Computed values

We ran DFT (r2SCAN) on W_Hf near the a-HfO2/a-SiO2 interface (at a depth of 0.3 Å in amorphous HfO2 from interface 2, 7-fold coordinated by O) (remark: one site in one model; not converged with the cell's size; the same calculation in HSE06 missed its lab check) and found that its thermodynamic transition level ε(+2/+1) relative to the valence band maximum of amorphous HfO2 is 1.87 eV and its thermodynamic transition level ε(+1/0) relative to the valence band maximum of amorphous HfO2 is 2.54 eV. When O vacancy in the vicinity of the a-Al2O3/a-HfO2 interface (at a depth of 3.0 Å in amorphous HfO2 from interface 1, 3-fold coordinated by Hf) is calculated with DFT (r2SCAN) (remark: one site in one model; a metastable level in HSE06; the same calculation in HSE06 missed its lab check), the thermodynamic transition level ε(+1/0) relative to the valence band maximum of amorphous HfO2 is 3.14 eV.